First-principles data

Calculations on a neutral vacancy on the Cr sublattice (VCr) (site 3 of 3) in ZnCr2O2Se2 in Cm (28-atom host supercell) with DFT-PBEsol (remark: doubtful: the moment doesn't fit the electron count, so bands are partly filled on this k-mesh) yield a net magnetic moment of the simulation cell (spin only) of 18.55 μ_B and a largest on-site spin moment of 2.299 μ_B.
With DFT (LDA), we obtain for P substituting for Se in Janus SnSSe in P3m1 (under +0.75% of biaxial strain in the (0001) plane, 11.1% P) (remark: doubtful) a net magnetic moment of the simulation cell (spin only) of 0.250 μ_B and a largest on-site spin moment of 0.096 μ_B.
Calculations on a neutral vacancy on the P sublattice (VP) in CaGa2P2 in P6_3/mmc (30-atom host supercell) with MS2 (remark: doubtful: the moment doesn't fit the electron count, so bands are partly filled on this k-mesh) yield a net magnetic moment of the simulation cell (spin only) of 0.816 μ_B and a largest on-site spin moment of 0.053 μ_B.
With PBE+U, we obtain for a Mg-for-Cu substitution (MgCu) in cuprite red copper oxide (doped with 25% magnesium) (remark: doubtful) a net magnetic moment of the simulation cell (spin only) of 0.000 μ_B and a largest on-site spin moment of 0.000 μ_B.
Calculations on a neutral vacancy on the N sublattice (VN) (site 3 of 4) in InGa5N6 in R3 (24-atom host supercell) with DFT-PBEsol (remark: doubtful: the moment doesn't fit the electron count, so bands are partly filled on this k-mesh) yield a net magnetic moment of the simulation cell (spin only) of 0.506 μ_B and a largest on-site spin moment of 0.056 μ_B.
Calculations on a Pb-for-Sb substitution (PbSb) in antimony sulfide bromide (SbSBr) in Pnma (doped with 12.5% lead) with PBE+D3 (remark: doubtful) yield a net magnetic moment of the simulation cell (spin only) of 0.403 μ_B and a largest on-site spin moment of 0.050 μ_B.
Calculations on a neutral vacancy on the Mg sublattice (VMg) (site 1 of 2) in MgZn2S3 in P3m1 (36-atom host supercell) with DFT-PBE (remark: doubtful: the moment doesn't fit the electron count, so bands are partly filled on this k-mesh) yield a net magnetic moment of the simulation cell (spin only) of 1.248 μ_B and a largest on-site spin moment of 0.159 μ_B.
Calculations on a neutral vacancy on the N sublattice (VN) in nitratine (nitrate of soda) (30-atom host supercell) with r²SCAN+D3(BJ)-ATM yield a net magnetic moment of the simulation cell (spin only) of 1 μ_B and a largest on-site spin moment of 0.292 μ_B.
Calculations on a neutral vacancy on the N sublattice (VN) (3-fold site) in Si2CN4 in Aea2 (28-atom host supercell) with DFT-PBE yield a net magnetic moment of the simulation cell (spin only) of 1 μ_B and a largest on-site spin moment of 0.166 μ_B.
Calculations on a N-for-O substitution (NO) (site 1 of 4) in HfZrSi2O8 in P-4m2 (doped with 6.25% nitrogen) with DFT-PBEsol yield a net magnetic moment of the simulation cell (spin only) of 0.999 μ_B and a largest on-site spin moment of 0.535 μ_B.
Calculations on neutral F at an interstitial site (F_i) in trigermanium tetranitride (Ge3N4) in I-43d (28-atom host supercell) with DFT-PBEsol yield a net magnetic moment of the simulation cell (spin only) of 1 μ_B and a largest on-site spin moment of 0.090 μ_B.
Calculations on neutral H at an interstitial site (H_i) in InAl2Sb3 in I-4m2 (30-atom host supercell) with DFT-r2SCAN yield a net magnetic moment of the simulation cell (spin only) of 1 μ_B and a largest on-site spin moment of 0.215 μ_B.